Compound, Space group, Case, Theory, Remark, Isotropic ¹³C hyperfine coupling a [MHz], Axial ¹³C hyperfine coupling b (A∥ = a + 2b) [MHz]
4H-SiC, P63mc, "Mg on Si's site next to interstitial F, 4H polytype, charge +1, spin 1, on the quasi-cubic site of Si, about Cs symmetry, nucleus: C with 4 Si at 1.88 to 1.90 Å, 2.82 Å from the atom with the most spin, mean of 2 alike", r2SCAN on HSE06 geometries, in a test radical the isotropic part was over 25% off the all-electron value, 8.39, 3.55